Computed values

When a (100)-oriented surface of CaTaO₂N (Pmc2₁) (top layer N, then Ta, from the bulk band edges) is calculated with r²SCAN, the ionization potential (IP) is 5.66 eV.

We ran HSE06 on a (101̄4)-oriented surface of CaFe₂O(BO₃)₂ (R32) (top layer O, then Fe, from the bulk band edges) and found that its ionization potential (IP) is 8.09 eV.

When a (100)-oriented surface of Ba₂LaInTe₅ (Cmc2₁) (top layer Ba₂LaInTe₅, then Ba₂LaInTe₅, from the bulk band edges) is calculated with r²SCAN+rVV10, the ionization potential (IP) is 4.81 eV.

When a (110)-oriented surface of ZnBeO₂ (I4̄2d) (top layer O, then ZnBe, from the bulk band edges) is calculated with HSE06, the ionization potential (IP) is 7.44 eV.